DFT results

trigonal AlIn5Cs6F18 (P-3m1, trigonal) / HSE06 / calculated bandgap energy 3.93 eV
orthorhombic NbTiLaO6 (Pna21, orthorhombic) / r2SCANh / calculated bandgap energy 4.24 eV
Ta7V7WPoO40 (Cm) / r2SCANh / calculated bandgap energy 3.47 eV
La16YIr15O48 (P-1) / r2SCANh / calculated bandgap energy 1.99 eV